Simulation summary

Formula	Case	Method	Remark	E(triplet) − E(singlet) [eV]
gaseous Ta(NtBu)(NMe2)	name: (tert-butylimido)(dimethylamido)tantalum	ωB97M-V//ωB97X-D3(BJ)	-	0.54
gaseous Ru(allyl)2	name: bis(allyl)ruthenium	B2GP-PLYP-D3(BJ)//ωB97X-D3(BJ)	a ground state's spin is unsure	0.31
gaseous HfCl(NH2)	name: amidochlorohafnium	B2GP-PLYP-D3(BJ)//ωB97X-D3(BJ)	the spin-orbit correction may lower a closed shell slightly too much	0.56
gaseous SnOF⁺	singlet, cation of: fluorooxotin	ωB97M-V//ωB97X-D3(BJ)	a ground state's spin is unsure	0.06
gaseous HfCp(NH2)	name: amido(cyclopentadienyl)hafnium	r2SCAN-D4//ωB97X-D3(BJ)	-	0.01
gaseous Ta(NH2)4⁻	singlet, anion of: tetraamidotantalum	ωB97M-V//ωB97X-D3(BJ)	the ion is at best metastable	0.40
gaseous HCS⁻	singlet, anion of: thioformyl radical	PBE0-D3(BJ)//ωB97X-D3(BJ)	-	0.22
gaseous HfHF	name: fluorohydridohafnium	B2GP-PLYP-D3(BJ)//ωB97X-D3(BJ)	-	0.31